| formula | space group | functional | K$_0$ [GPa] |
|---|---|---|---|
| CrTi$_7$O$_8$(SO$_4$)$_8$ | No. 1 | r2SCAN meta-GGA | 56 |
| ordered Mg$_{0.5}$Hg$_{0.5}$Se$_{0.5}$S$_{0.5}$ | No. 156 | r²SCAN+rVV10 | 55 |